Simulation summary

Crystal & Symmetry & Functional & Calculated E$_g$ [eV] \\
\hline
Na$_2$Zn$_2$Se$_3$ & #15 & HSE06 & 2.61 \\
AgZnGaTe$_3$ & #8 & G0W0 with spin-orbit coupling & 1.00 \\
CaAlO(BO$_3$) & #37 & DD-r²SCANH & 8.87 \\
AlGeTe & R-3m & DD-RSH-CAM with spin-orbit coupling & 1.43 \\